Formula & System & Functional & Remark & Result \\
\hline
reaction Mo(CH2CHCH2)Cp(CO)2* → Mo(cyclo[CCHCHCHCH])(CH2CHCH2)(CO)2* + H* on Mo(111) & - & r2SCAN+rVV10//rev-vdW-DF2 & this method puts whole depositions too far uphill & surface reaction energy ΔE, each adsorbate in its own cell -1.12 eV \\
otherwise H-passivated Si(110) surface & reaction SnCl4(g) → SnCl3* + Cl* (dissociative adsorption) at two bonded surface atoms (bare Si and bare Si), periodic surface cell, 1.25 nm² & RPBE//r2SCAN+rVV10 & not checked against measurements & reaction energy ΔE, separated reactants → product -1.89 eV \\
clean (110) surface of RuO2 & etch step HBr(g) → Br (on 1 Ru) + H (on 1 O) (HBr splitting its H-Br bond, starting over Ru and O), 1.18 nm^2 surface supercell & rev-vdW-DF2//r2SCAN+rVV10 & not checked against measurements; its electronic state is in doubt; r2SCAN+rVV10's magnetism here may be an artefact & ΔE_rxn (separated reactants → product) -2.17 eV \\
the reaction Hf(CH3NCH2)(N(CH3)2)* → Hf(N(CH3)2)* + CH3NCH2* on Hf/N-terminated HfN(100) & - & r2SCAN+rVV10//rev-vdW-DF2 & this method puts whole depositions too far uphill; the program warned about an electronic state & surface reaction energy ΔE, each adsorbate in its own cell 1.28 eV \\
reaction Ru(dmbd)(CO)2* → Ru(CO)2* + dmbd* on Al-terminated RuAl(100) & dmbd: 2,3-dimethylbutadiene & r2SCAN+rVV10//rev-vdW-DF2 & this method puts whole depositions too far uphill & surface reaction energy ΔE, each adsorbate in its own cell -0.44 eV \\
SiOCH, modeled as methylated amorphous SiO2 with 2.8 Si-CH3 and 1.4 OH per nm² & reaction OH* + EtOH → OEt* + H2O (EtOH = ethanol), simulation cell cross-section 1.45 nm² & ωB97M-V//r2SCAN+rVV10 with a CCSD(T) cluster correction & not checked against measurements; one patch of a glass that a learned potential made; the slab may have a lower form & reaction energy before product desorption, relative to the separated reactants -0.54 eV; overall energy change of reaction from isolated reactants to isolated products -0.23 eV; energy of desorption of the volatile product 0.31 eV \\
H12Si108 model of a-Si:H with 10% H & reaction Si-Si + H2O → Si-OH + H-Si of one molecule with one Si-Si bond, one typical site, d(Si–Si) = 2.37 Å, attacked Si bound to 4 Si, leaving Si to 4 Si, ∠(attacked–leaving–neighbor) = 90°, 96°, 116° & r2SCAN on r2SCAN+rVV10 geometries & the same calculation in r2SCAN+rVV10 missed its lab check on reaction energies; a learned potential made the glass; some cells of the glass have a lower form & reaction energy relative to the gas-phase molecule and the pristine glass (negative = exothermic) 0.32 eV \\
H-covered Si(001)-2×1, with its top three layers of Ge & reaction H* + H* → H2(g) (recombinative desorption; both atoms leave one Ge atom) with both atoms from the first of two neighbouring top atoms that aren't dimerised (GeH-H and GeH-H), periodic surface cell, 2.36 nm² & r2SCAN+rVV10 & not checked against measurements & reaction energy including product desorption 0.84 eV; energy of reaction to the adsorbed products (desorption not included) 1.07 eV \\
reaction Mo(C6H6)2* → Mo(cyclo[CCHCHCHCHCH])(C6H6)* + H* on Si-terminated tetragonal MoSi2(112) & - & r2SCAN+rVV10//rev-vdW-DF2 & this method puts whole depositions too far uphill & surface reaction energy ΔE, each adsorbate in its own cell -2.23 eV \\
non-crystalline HfO2 with 6.7 surface OH groups per square nanometer & reaction [C2H5O]* + MoO2Cl2 → Cl* + [C2H5O]MoO2Cl at a full inhibitor layer of ethanol (bound by EtOH + OH* → C2H5O* + H2O; 5.9 per nm²), simulation cell cross-section 1.19 nm² & optB88-vdW//r2SCAN+rVV10 & not checked against measurements; in the adsorbed product the ligand only bridges to the surface; one patch of a glass that a learned potential made & reaction energy before product desorption, relative to the separated reactants -0.31 eV \\
*Mo(NH3)Cl2 → *Mo(HCl)(NH2)Cl on β-Mo2N(001) (Mo/N termination) & - & optB88-vdW//rev-vdW-DF2 & this method puts whole depositions too far uphill & surface reaction energy ΔE, each adsorbate in its own cell 1.36 eV \\
surface reaction CH3C(CH2)NH_ads → CH3C(CH2)N_ads + H_ads on NiSi(111), Ni/Si termination & - & r2SCAN+rVV10//rev-vdW-DF2 & not checked against measurements & surface reaction energy ΔE, each adsorbate in its own cell -0.12 eV \\
surface reaction C2H4(a) → CH2CH(a) + H(a) on the Si termination of TiSi(210) (unit cell axes b < c < a) & - & optB88-vdW//rev-vdW-DF2 & not checked against measurements & surface reaction energy ΔE, each adsorbate in its own cell -0.14 eV \\
H atom transfer from adsorbed C2H5 to the Si-terminated NiSi2(111) surface, leaving C2H4* & - & optB88-vdW//rev-vdW-DF2 & not checked against measurements & surface reaction energy ΔE, each adsorbate in its own cell 0.54 eV \\
the reaction CH3CNCH3* → CH3NCCH2* + H* on Ru(10-11) & - & r2SCAN+rVV10//rev-vdW-DF2 & not checked against measurements & surface reaction energy ΔE, each adsorbate in its own cell -0.40 eV \\
RuCl(CO)* ⟶ Ru(CO)* + Cl* dissociation on the mixed Ru/Si-terminated (110) facet of RuSi (CsCl type) & - & rev-vdW-DF2 & this method puts whole depositions too far uphill & surface reaction energy ΔE, each adsorbate in its own cell 0.81 eV \\